C15 Ni2La, +1.5% biaxial strain in the (111) plane | DFT-PBEsol | density of states within about 0.2 eV of the Fermi level 0.589 states/eV per atom | energy relative to the unstrained cell 3.562 meV/atom | mean in-plane stress, positive in tension 2.335 GPa